{"formula": "manganese distannide", "sg": "I4/mcm", "case": "point defect Y_Sn, 1 of 16 replaced", "xc": "r2SCAN+rVV10", "remark": "doubtful", "substitution energy [eV]": -1.38}
{"formula": "La3AlO (100)", "sg": "Cmcm", "case": "3.8 Å thick layer", "xc": "HSE06", "work function [eV]": 2.24}
{"formula": "Sc4IrZn3", "sg": "P4/mmm", "case": "point defect V_Ir^{0}, 32-atom simulation cell", "xc": "r2SCAN+rVV10+SOC", "density of states within about 0.4 eV of the Fermi level [states/eV per atom]": 0.584}
{"formula": "Cd3SSeTe (010)", "sg": "Cc", "case": "3.8 Å thick layer", "xc": "PET-OMat-S (machine-learned potential)", "surface energy [J/m²]": 0.18}
{"formula": "HfNb2Ga2 (100)", "sg": "P4/mbm", "case": "10.5 Å thick layer", "xc": "r2SCAN", "surface energy [J/m²]": 2.64}
{"formula": "LaRuIn5", "sg": "P4/mmm", "case": "point defect V_In^{0} (12-fold site), 28-atom simulation cell", "xc": "PBEsol", "density of states within about 0.4 eV of the Fermi level [states/eV per atom]": 0.580}
{"formula": "La3Pt2NiIn3 (10-10)", "sg": "P-62m", "case": "6.6 Å thick layer", "xc": "HISS", "calculated band gap [eV]": 0.00}
{"formula": "Hf6NiSe2", "sg": "P-62m", "xc": "PBEsol", "density of states within about 0.2 eV of the Fermi level [states/eV per atom]": 0.534, "shear modulus (Hill average) [GPa]": 70.76, "Young's modulus (Hill average) [GPa]": 182.1, "elastic constant C11 [GPa]": 230.2, "elastic constant C12 [GPa]": 92.82, "elastic constant C13 [GPa]": 104.5}